First-principles data

| Compound | Case | Functional | Remark | Result |
|---|---|---|---|---|
| a-In–Ga–Zn–O with cation ratio In:Ga:Zn = 5:1:3 | O atom (bonded to 2 In and 2 Zn; 3.45 Å from the defect) at an O vacancy with one H 3.8 Å away (charge -1; as H on metal; the missing O was bonded to 1 Ga and 2 Zn; the metals nearest to the vacant site are In at 1.6 Å, In at 1.8 Å, Zn at 1.9 Å, Zn at 3.5 Å and In at 3.6 Å) | HSE06 on r²SCAN geometries | such values missed their lab check; a learned potential made the glass; it may ionize in a larger cell; metals trap two of the electrons, and in HSE06 such forms are almost never as stable as charge +1 | quadrupole coupling C_Q of ¹⁷O -2.60 MHz |
| the reaction Ru(hfac)2(CO)2* → Ru(hfac)2(CO)* + CO* on Ru(0001) precovered with 3.8 NH per nm² | 1.59 nm² cell, hfac: hexafluoroacetylacetonate | r²SCAN+rVV10//rev-vdW-DF2 | the same calculation in rev-vdW-DF2 missed its lab check on clean surfaces' barriers; any barrier to entering the layer is left out; the top lies below the separated reactants or products | energy of the transition state relative to the gas-phase reactant -3.68 eV |